DFT results

Q: What does VASP (PBEsol with hybrid band edges) give for GeO2–SnO2 alloy (25% SnO2) doped with Ga to 10^15 cm⁻³, grown at 1000 °C, anion share 1 and a hydrogen partial pressure of 10^0 bar, with a post-growth anneal at 1000 °C (remark: hydrogen from H2 or its compound with the anion, whichever gives it the lower chemical potential)?
A: The acceptor level is 0.311 eV.

Q: What does r²SCAN give for RhPtGe2 [Pmn2_1, no. 31]?
A: The volume is 16 Å³ per atom.

Task: estimate the GGA-PBE result for TiC on 1.8 nm HfO2 and 0.4 nm SiO2, cap plane with 1 Al, oxygen plane with 2 N, contact plane with 2 Hf and 2 Sc.
Answer: work of separation 8.09 J/m²

Q: What does r2SCAN+rVV10 give for LuSeF [Cmcm]?
A: The volume is 20 Å³ per atom.

Q: What does r²SCAN give for ordered Ta0.5Nb0.5C [R-3m, no. 166]?
A: The net magnetic moment is 0.0 μB per atom.

Q: What does PBE bands corrected to HSE06 with PBE electron-phonon scattering, in energy-diffusion and device equations give for 10 µm of 4H-C, doped to 2e15 cm⁻³?
A: The breakdown voltage is 2650 V.

Task: estimate the r2SCAN+rVV10 result for the (001) anti-K2NiF4-type Ba4Bi2O surface (atoms: as cut).
Answer: semilocal ionisation energy 2.83 eV and semilocal electron affinity 1.98 eV

Task: estimate the RPBE result for the (011) RhPdSb2 surface [P2_1/m, no. 11] (remark: relaxed again into space group P-3m1).
Answer: adsorption energy of CH3 by RPBE 1.05 eV

Task: estimate the r²SCAN result for monazite-type BiPO4 [P21/c].
Answer: formation energy -2.1 eV per atom
As measured, it has a formation enthalpy of -1173 kJ/mol (monoclinic).

Q: What does r²SCAN give for YPt6B2 [R-3m, no. 166]?
A: The formation energy is -0.7 eV per atom.

Q: What does r2SCAN+rVV10 give for the (110) ScAu2In surface [Fm-3m, no. 225]?
A: The work function is 4.3 eV.

Q: What does r²SCAN give for the (0001) Pd2TiAl surface [P6_3/mmc, no. 194]?
A: The surface energy is 1.6 J/m².

Q: What does GGA-PBEsol give for the ZrN/1.8 nm HfO2/0.7 nm SiO2 gate stack with 1 Zr in the cap plane, 3 N in the oxygen plane, 4 Hf in the contact plane and 4 C in the second plane?
A: The work of separation is 7.43 J/m².

Q: What does r2SCAN, with faces that PET-OMat relaxed and DFT didn't give for GdCuO2 [R-3m, no. 166]?
A: The formation energy of a 5 nm particle, from slabs that a learned potential alone relaxed is -2.405 eV per atom.

Task: estimate the DD-r2SCANH with spin-orbit coupling result for Li2SrSnS4 [I-42m, no. 121].
Answer: excess of the least direct gap over the band gap by DD-r2SCANH 0.00 eV

Q: What does our DFT code (PBEsol) give for GaN: GaN with 2 C added and 1 N removed, structure 0486e9?
A: The energy from the start is -0.39 eV.